rev-vdW-DF2 with HSE06 band edges run on Ga₃AlP₄ [P4̄3m], Ar at an interstitial site (Arᵢ), ordered alloy, chemical potentials referenced to the elemental phases (remark: a lower state may be missing; not checked against measurements) finished: formation energy with the Fermi level at midgap = 5.33 eV, lowest-formation-energy charge state at midgap = 0.00 e
r2SCAN+rVV10 with HSE06 band edges run on 2H-molybdenum ditelluride [P6₃/mmc], Mo-site Pb (Pb_Mo), Δμ_i = 0 for all elements, relative to the elemental phases (remark: not checked against measurements) finished: formation energy with the Fermi level at midgap = 3.78 eV, lowest-formation-energy charge state at midgap = 0.00 e